Calculated properties

gas-phase dissociative ionization e⁻ + TeH(NEt2) → TeH + NEt2⁺ (rearranged) + 2 e⁻
functional: PBE0-D3(BJ)//ωB97X-D3(BJ)
remark: not checked against measurements
reaction threshold energy from thermochemistry at 0 K: 6.73 eV

gas-phase dissociative ionization e⁻ + Cu(nacnac)(OH2) → Cu(OH2)⁺ + nacnac + 2 e⁻, nacnac: N,N'-dimethyl-2,4-pentanediiminato
functional: PBE0-D3(BJ)//ωB97X-D3(BJ)
remark: not checked against measurements
reaction threshold energy from thermochemistry at 0 K: 9.89 eV

gas-phase dissociative electron attachment e⁻ + YCl2(NEt2) → YCl2 + NEt2⁻
functional: r²SCAN-D4//ωB97X-D3(BJ)
remark: not checked against measurements
reaction threshold energy from thermochemistry at 0 K: 3.02 eV

gas-phase dissociative electron attachment e⁻ + Hf(OMe)4(thf) → Hf(OMe)4⁻ + THF, thf: tetrahydrofuran
functional: PBE0-D3(BJ)//ωB97X-D3(BJ)
remark: not checked against measurements
reaction threshold energy from thermochemistry at 0 K: 1.18 eV

gas-phase dissociative electron attachment e⁻ + YCl3(NMe3) → YCl2(NMe3) + Cl⁻
functional: B2GP-PLYP-D3(BJ)//ωB97X-D3(BJ)
remark: not checked against measurements
reaction threshold energy from thermochemistry at 0 K: 2.28 eV

gas-phase ion-pair formation e⁻ + Ta(NEt)Br3 → Ta(NEt)Br2⁺ + Br⁻ + e⁻
functional: CCSD(T)//ωB97X-D3(BJ)
remark: not checked against measurements
reaction threshold energy from thermochemistry at 0 K: 8.58 eV

gas-phase dissociative ionization e⁻ + PtF(acac) → Pt(acac)⁺ + F + 2 e⁻, acac: acetylacetonato
functional: ωB97M-V//ωB97X-D3(BJ)
remark: not checked against measurements
reaction threshold energy from thermochemistry at 0 K: 11.47 eV

gas-phase dissociative electron attachment e⁻ + SnCl2(NHMe2) → SnCl(NHMe2)⁻ (as loosely held pieces) + Cl
functional: CCSD(T)//ωB97X-D3(BJ)
remark: not checked against measurements
reaction threshold energy from thermochemistry at 0 K: 3.42 eV

gas-phase ion-pair formation e⁻ + Si(OMe)3(dmp) → Si(OMe)3⁻ + dmp⁺ (rearranged) + e⁻, dmp: 3-dimethylaminopropyl
functional: PBE0-D3(BJ)//ωB97X-D3(BJ)
remark: not checked against measurements
reaction threshold energy from thermochemistry at 0 K: 7.58 eV

gas-phase reaction PH₂(hmds) + e⁻ → PH₂ + hmds⁻, hmds: bis(trimethylsilyl)amido
functional: r²SCAN-D4//ωB97X-D3(BJ)
remark: not checked against measurements
reaction threshold energy from thermochemistry at 0 K: 0.61 eV

the gas-phase ion-pair formation e⁻ + Ni(Me-amd)2 → Ni(Me-amd)⁺ + Me-amd⁻ + e⁻, Me-amd: N,N'-dimethylacetamidinato
functional: PBE0-D3(BJ)//ωB97X-D3(BJ)
remark: not checked against measurements
reaction threshold energy from thermochemistry at 0 K: 8.22 eV

the gas-phase dissociative electron attachment e⁻ + GaMe2(nBu) → GaMe2 + nBu⁻
functional: CCSD(T)//ωB97X-D3(BJ)
remark: not checked against measurements
reaction threshold energy from thermochemistry at 0 K: 3.13 eV

gas-phase dissociative ionization e⁻ + MoCl5(OSiMe3) → MoCl4(OSiMe3)⁺ + Cl + 2 e⁻
functional: PBE0-D3(BJ)//ωB97X-D3(BJ)
remark: not checked against measurements
reaction threshold energy from thermochemistry at 0 K: 9.75 eV

gas-phase dissociative electron attachment e⁻ + WCl4(OiPr)2 → WCl4(OiPr)⁻ + OiPr
functional: PBE0-D3(BJ)//ωB97X-D3(BJ)
remark: not checked against measurements
reaction threshold energy from thermochemistry at 0 K: 0.23 eV

gas-phase dissociative electron attachment e⁻ + In(OH)(Me-amd)2 → In(OH)(Me-amd) + Me-amd⁻, Me-amd: N,N'-dimethylacetamidinato
functional: B2GP-PLYP-D3(BJ)//ωB97X-D3(BJ)
remark: not checked against measurements
reaction threshold energy from thermochemistry at 0 K: 1.67 eV

gas-phase dissociative electron attachment e⁻ + Cu(hfac)2 → Cu(hfac) + hfac⁻, hfac: hexafluoroacetylacetonato
functional: B2GP-PLYP-D3(BJ)//ωB97X-D3(BJ)
remark: not checked against measurements
reaction threshold energy from thermochemistry at 0 K: -1.33 eV

the gas-phase ion-pair formation e⁻ + AsMe2(NEtMe) → AsMe(NEtMe)⁺ + CH3⁻ + e⁻
functional: r²SCAN-D4//ωB97X-D3(BJ)
remark: not checked against measurements
reaction threshold energy from thermochemistry at 0 K: 8.77 eV

gas-phase ion-pair formation e⁻ + La(NHMe)3 → La(NHMe)2⁺ (rearranged) + NHMe⁻ + e⁻
functional: ωB97M-V//ωB97X-D3(BJ)
remark: not checked against measurements
reaction threshold energy from thermochemistry at 0 K: 7.92 eV

the gas-phase dissociative ionization e⁻ + V(OH)(OEt)3 → V(OEt)3 + OH⁺ + 2 e⁻
functional: PBE0-D3(BJ)//ωB97X-D3(BJ)
remark: not checked against measurements
reaction threshold energy from thermochemistry at 0 K: 16.82 eV

fragmentation of an isolated LaCl₂(NiPr₂) molecule into LaCl₂⁻ and NiPr₂ upon electron attachment
functional: ωB97M-V//ωB97X-D3(BJ)
remark: not checked against measurements
reaction threshold energy from thermochemistry at 0 K: 2.60 eV

the gas-phase dissociative electron attachment e⁻ + Y(NEtMe)2(OH) → Y(NEtMe)2 + OH⁻
functional: ωB97M-V//ωB97X-D3(BJ)
remark: not checked against measurements
reaction threshold energy from thermochemistry at 0 K: 3.78 eV

the gas-phase dissociative electron attachment e⁻ + Zr(SiH3)(NMe2)3 → Zr(SiH3)(NMe2)2⁻ + NMe2
functional: B2GP-PLYP-D3(BJ)//ωB97X-D3(BJ)
remark: not checked against measurements
reaction threshold energy from thermochemistry at 0 K: 3.70 eV

the gas-phase dissociative electron attachment e⁻ + SbCl3(thf) → SbCl2(thf)⁻ (as loosely held pieces) + Cl, thf: tetrahydrofuran
functional: PBE0-D3(BJ)//ωB97X-D3(BJ)
remark: not checked against measurements
reaction threshold energy from thermochemistry at 0 K: 1.63 eV

the gas-phase dissociative electron attachment e⁻ + WOF4(AsH3) → WF4(AsH3) + O⁻
functional: CCSD(T)//ωB97X-D3(BJ)
remark: not checked against measurements; some of this molecule's thresholds have a large triples correction
reaction threshold energy from thermochemistry at 0 K: 5.90 eV